Simulation summary

| formula | space group | system | theory | remark | result |
|---|---|---|---|---|---|
| free-standing defect-free H-phase MoS₂ monolayer with one Rh adatom, at 6% biaxial tensile strain | - | - | r²SCAN+rVV10 | this method missed its lab check | maximum binding energy over all sites, relative to the free atom (positive = bound) 3.70 eV; transition-state energy for penetration relative to the free atom -2.35 eV; energy at the most stable site relative to bulk Rh 2.08 eV; formation energy of the pass-through transition state, referenced to bulk Rh 3.44 eV |
| free-standing monolayer 1H-MoS₂ with three empty S columns encircling one ring and one adsorbed Al atom | - | - | RPBE on r²SCAN+rVV10 geometries | the same calculation in r2SCAN+rVV10 missed its lab check | maximum binding energy over all sites, relative to the free atom (positive = bound) 3.39 eV; transition-state energy for penetration relative to the free atom -2.11 eV; energy relative to an adatom on the pristine sheet at its deepest site -2.40 eV; transition-state energy of through-layer migration, adatom on the pristine layer as reference -1.12 eV |
| Ru | P6₃/mmc, hexagonal | pair of substitutional titanium atoms on the Ru sublattice, supercell, N_sites = 96 | PBEsol on rescaled r²SCAN geometries | the same calculation in r2SCAN missed its lab check on indium's pairs in Cu and Ag | E_bind for the most energetically favourable geometry found (positive if bound) -0.005 eV |
| one Ni atom on free-standing monolayer InSe with one Se vacancy in the upper face | - | - | RPBE on r²SCAN+rVV10 geometries | the same calculation in r2SCAN+rVV10 missed its lab check | maximum binding energy over all sites, relative to the free atom (positive = bound) 4.31 eV; transition-state energy for penetration relative to the free atom -2.19 eV |
| one Mo atom on free-standing graphene with a 555-777 divacancy | - | - | r²SCAN+rVV10 | this method missed its lab check | maximum binding energy over all sites, relative to the free atom (positive = bound) 1.95 eV; energy at the most stable site relative to bulk Mo 4.05 eV; energy relative to an adatom on the pristine sheet at its deepest site -1.65 eV |
| one Fe atom on free-standing graphene with a divacancy rebuilt as three pentagons and three heptagons | - | - | RPBE on r²SCAN+rVV10 geometries | the same calculation in r2SCAN+rVV10 missed its lab check | maximum binding energy over all sites, relative to the free atom (positive = bound) 1.38 eV; transition-state energy for penetration relative to the free atom 0.81 eV; energy relative to an adatom on the pristine sheet at its deepest site -1.40 eV; transition-state energy of through-layer migration, adatom on the pristine layer as reference 0.78 eV |
| Cu | Fm-3m, cubic | Si-S complex formed by replacing two Cu atoms with one Si and one S, pair at r = 5.24 Å, sites 5.05 Å apart in the undistorted lattice, 1 matrix atom neighbouring both, periodic cell of 108 sites | RPBE on rescaled r²SCAN geometries | the same calculation in r2SCAN missed its lab check on indium's pairs in Cu and Ag | binding energy (positive for attraction) 0.001 eV |
| single Pd adatom on free-standing monolayer h-BN with one B monovacancy under 6% biaxial tensile strain | - | - | HSE06+rVV10 on r²SCAN+rVV10 geometries | the same calculation in r2SCAN+rVV10 missed its lab check | maximum binding energy over all sites, relative to the free atom (positive = bound) 5.67 eV; transition-state energy for penetration relative to the free atom -5.11 eV; energy relative to an adatom on the pristine sheet at its deepest site -4.39 eV; transition-state energy of through-layer migration, adatom on the pristine layer as reference -3.83 eV |
| Al | Fm-3m | B-N pair (interstitial B and interstitial N), 108-site supercell, 4.38 Å apart, sharing no host neighbours, B beside 6 Al, N beside 4 Al | RPBE on rescaled r²SCAN geometries | not checked against measurements; takes r2SCAN's k-mesh correction, which is too large for this functional | binding energy (positive for attraction) -0.042 eV |
| isolated In atom on a suspended pristine 1T-TiS₂ monolayer | - | - | rev-vdW-DF2 on r²SCAN+rVV10 geometries | the same calculation in r2SCAN+rVV10 missed its lab check | maximum binding energy over all sites, relative to the free atom (positive = bound) 2.90 eV; transition-state energy for penetration relative to the free atom 1.59 eV |
| one Fe atom on free-standing monolayer 1H-WSe2 with two Se vacancies, one in each face and as close as they can be | - | - | rev-vdW-DF2 on r²SCAN+rVV10 geometries | the same calculation in r2SCAN+rVV10 missed its lab check | maximum binding energy over all sites, relative to the free atom (positive = bound) 3.51 eV; transition-state energy for penetration relative to the free atom -1.96 eV; energy relative to an adatom on the pristine sheet at its deepest site -1.98 eV; transition-state energy of through-layer migration, adatom on the pristine layer as reference -0.42 eV |
| one W adatom on free-standing monolayer 1H-MoS₂ with two S vacancies, one per face at the closest possible separation, under 2% biaxial tensile strain | - | - | RPBE on r²SCAN+rVV10 geometries | the same calculation in r2SCAN+rVV10 missed its lab check | maximum binding energy over all sites, relative to the free atom (positive = bound) 4.96 eV; transition-state energy for penetration relative to the free atom -2.70 eV; energy relative to an adatom on the pristine sheet at its deepest site -1.50 eV; transition-state energy of through-layer migration, adatom on the pristine layer as reference 0.76 eV |
| Pb single atom + V_S(top) in free-standing 1H-MoS₂ monolayer | - | - | HSE06+rVV10 on r²SCAN+rVV10 geometries | the same calculation in r2SCAN+rVV10 missed its lab check | maximum binding energy over all sites, relative to the free atom (positive = bound) 3.78 eV; transition-state energy for penetration relative to the free atom 3.93 eV; energy relative to an adatom on the pristine sheet at its deepest site -2.68 eV; transition-state energy of through-layer migration, adatom on the pristine layer as reference 5.03 eV |
| Br/graphene (single atom, free-standing sheet, C₆-ring vacancy with its 6 edge atoms replaced by N) | - | - | rev-vdW-DF2 on r²SCAN+rVV10 geometries | barely checked against measurements | E_ads at the preferred site (vs. isolated atom, > 0 if bound) 0.61 eV; energy relative to ½ Br2 (at its deepest site) 0.62 eV |
| one Nb atom on ideal, vacancy-free freestanding monolayer graphene | - | - | r²SCAN+rVV10 | this method missed its lab check | maximum binding energy over all sites, relative to the free atom (positive = bound) 1.24 eV; transition-state energy for penetration relative to the free atom 5.57 eV; energy at the most stable site relative to bulk Nb 5.52 eV; formation energy of the pass-through transition state, referenced to bulk Nb 12.34 eV |
| one Y atom on free-standing graphene with a 555-777 divacancy | - | - | RPBE on r²SCAN+rVV10 geometries | the same calculation in r2SCAN+rVV10 missed its lab check; an electronic state is unsure | maximum binding energy over all sites, relative to the free atom (positive = bound) 3.23 eV; transition-state energy for penetration relative to the free atom 2.82 eV; energy relative to an adatom on the pristine sheet at its deepest site -2.28 eV; transition-state energy of through-layer migration, adatom on the pristine layer as reference 3.77 eV |